According to ωB97X-D3(BJ), the transition state of the gas-phase protolysis MoCp2Cl2 + HI → MoCpCl2I + CpH (singlet path, step 2 of 2) has a H–C distance (bond formed in the reaction) of 1.10 Å and a bond order (Mayer) of the H–C bond formed on going from reactants to products of 0.89.